Simulation summary

BaYZr3Os2SnS (P4/nmm) was studied in r2SCAN meta-GGA (remark: the magnetic order is undecided), where its net magnetization equals 0.03 Bohr magnetons per atom.